First-principles data

Task: estimate the PBEsol+SOC result for tetragonal Cs<sub>2</sub>CrClBr<sub>5</sub> (I4mm, No. 107).
Answer: DOS near E<sub>F</sub> (about ±0.2 eV) 1.000 states/eV per atom, maximum local spin moment 2.472 Bohr magnetons and maximum absolute local orbital moment 0.026 Bohr magnetons

Q: What does MACE-MPA-0 (machine-learned potential) give for orthorhombic Ti<sub>2</sub>VSn (Cmcm, No. 63) (remark: without LO-TO splitting)?
A: The highest Γ-point phonon frequency is 229 cm⁻¹.

Q: What does PET-OMat-S (machine-learned potential) give for 1T-PdSe<sub>2</sub> (uniaxial strain ∥ [1-100]: +1%)?
A: The strain energy is 0.496 meV per atom and the uniaxial stress (+ tensile, − compressive) is 0.828 GPa.

Task: estimate the EAM (force field) result for tetragonal MoFe<sub>2</sub>Pt<sub>3</sub> (P4/mmm, No. 123) (under biaxial strain of -1.6% in the (001) plane).
Answer: volume per atom 14 A^3/atom